* ordered In₀.₃₇₅Ga₀.₅Al₀.₁₂₅N (Pm, #6): LDA computed lowest direct band-gap energy E_dir 0.769 eV
* Ag1 Lu1 S1 Se2 Sr1 (Cmcm, #63), in the SrScAgSSe₂ lattice: HSE06 computed lowest direct band-gap energy E_dir 2.659 eV